DFT results

compound, space group, system, method, remark, result
trigonal Cd4 Hg2 S1 Se5, "P3m1, no. 156", -, Stillinger-Weber (force field), without LO-TO splitting, top zone-centre optical mode 352 cm⁻¹
tetragonal C1 Ga1 Sc2 Y1, "P4/mmm, no. 123", -, PBEsol, -, wavenumber of the lowest-lying optical phonon at the Brillouin zone centre (negative if imaginary) 89.04 cm⁻¹
triclinic As2 Hg3 I2, "P1̄, no. 2", keeping the Hg₃Sb₂I₂ lattice, r2SCAN+D4, -, calculated bandgap 0.00 eV
tetragonal Cu1 Ge1 In1 S4, "I4̄, no. 82", "+3% biaxial strain in (100), no Poisson relaxation", r2SCAN, -, wavenumber of the lowest-lying optical phonon at the Brillouin zone centre (negative if imaginary) 79.44 cm⁻¹; average electronic part of the relative permittivity 6.683; orientationally averaged refractive index in the long-wavelength limit 2.585